At the r2SCAN molecular dynamics level, the recoil ejection of F from the surface of Si(100)-(2×1), with one H on each dimer atom, then modified (H replaced by F: 3.4 per nm²) (kick along the outward normal to the F atom, which has 1 F-Si bond to the surface and is outermost, 1.18 nm² cell at 0 K, one trajectory after a recoil of 6.824 eV) shows a magnetization integrated over the atomic spheres of the F at 6.76 fs of 0.00 μB, a magnetization integrated over the atomic spheres of the F at 14.86 fs of 0.00 μB, a magnetization integrated over the atomic spheres of the F at 23.86 fs of 0.00 μB, a magnetization integrated over the atomic spheres of the F at 35.86 fs of 0.46 μB, a magnetization integrated over the atomic spheres of the F at 50.86 fs of 0.53 μB and a magnetization integrated over the atomic spheres of the F at 67.36 fs of 0.56 μB.